Simulation summary

Within the study of a defect (r²SCAN+rVV10, against HSE06's band edges), interstitial H in HgZn2Te3 [Cc] is found to have a ΔH_f of the defect at E_F = E_VBM + E_g/2 in its most favorable growth limit of 1.85 eV.

Within the study of a defect (r²SCAN, against HSE06's band edges), a hydrogen interstitial defect (H_{i}) in Ag2BeSiTe4 [I-4, tetragonal] is found to have a ΔH_f of the defect at E_F = E_VBM + E_g/2 in its most favorable growth limit of 1.64 eV.